TiRuCoAl (Pmmm) was studied in DFT (PBEsol) (remark: without LO-TO splitting), where its ω_max(Γ) equals 400 cm^-1.
Within r2SCAN+D3(BJ), Ba2CdF6 (I4/mmm) (remark: doubtful: it includes the strain energy of another functional's geometry) is found to have a formation energy from the elements of -3.54 eV/atom.
Within MS-PBEl, tetragonal Mn-Co-Ga compound MnCo5Ga2 (No. 139) is found to have a density of states within about 0.2 eV of the Fermi energy of 0.446 states/eV per atom, a spin polarization near the Fermi level of -1.84 % and a maximum spin magnetic moment on a single atom of 3.184 μB.
tetragonal Zr8C4O (No. 115) (+0.5% (001) biaxial strain) was studied in DFT (r2SCAN), where its mean atomic volume equals 16.0 Å3/atom.
orthorhombic molybdenum chromium carbide MoCr2C (No. 63) (uniaxial strain ∥ [100]: +1.5%) was studied in DFT (PBEsol), where its mean atomic volume equals 10.4 Å3/atom.
Within hybrid DFT (HSE06), monoclinic CuAg2NbS3Te (No. 8) (Cm site ordering, fraction of unlike pairs = 50%) is found to have a formation energy from the elements of -0.58 eV/atom.
YCuS2 (C2/m) was studied in hybrid DFT (HSE06), where its shortest Cu nearest-neighbor distance equals 2.331 Å.
Within HSE06@PBE, monoclinic indium aluminum antimonide InAl5Sb6 (No. 6) (+1% (001) biaxial strain) is found to have a calculated band gap of 1.46 eV.
Within DFT (PBEsol), CuGaO2 (C2) (I-4 order) is found to have a mass density of 5.911 g/cm³ and a mean nearest-neighbour (NN) spacing of 1.896 Å. As measured, CuGaO2 (R-3m) has a density of 6.034 g/cm³ (X-ray).
KTiF2Cl2 (P4/mmm) was studied in PBEsol+DMFT, where its calculated band gap equals 1.36 eV.
trigonal Co-Cu-In-Bi compound Co3CuInBi (No. 156) was studied in DFT (PBEsol), where its density of states within about 0.2 eV of the Fermi energy equals 0.825 states/eV per atom, its spin polarization near the Fermi level equals 6.46 % and its maximum spin magnetic moment on a single atom equals 0.551 μB.
Within DFT-LDA, orthorhombic Hf-Zr-In-Bi compound Hf4Zr2InBi2 (No. 38) is found to have a calculated band gap of 0.00 eV.
Within DD-RSH-CAM, rhombohedral rubidium gold fluoride RbAuF6 (No. 148) (+0.5% (0001) biaxial strain) is found to have a calculated minimum direct energy gap of 8.605 eV.
rhombohedral vanadium cobalt silicide VCo2Si3 (No. 160) was studied in DFT (PBEsol), where its calculated band gap equals 0.00 eV.
tetragonal ordered GaP0.4As0.2Sb0.4 (No. 119) was studied in DFT (PBEsol), where its elastic stiffness constant C33 equals 103.2 GPa, its elastic stiffness constant C44 equals 47.76 GPa, its Poisson's ratio (Voigt–Reuss–Hill average) equals 0.251, its hardness (Vickers, empirical estimate) equals 5.967 GPa, its v_L (polycrystal) equals 4.829 km s⁻¹ and its transverse elastic wave velocity in the polycrystal equals 2.786 km s⁻¹.
Within optB88-vdW, hexagonal Co-Ag-Cu-In compound Co2AgCu2In (No. 187) is found to have a magnetic moment per atom of 0.45 μB per atom.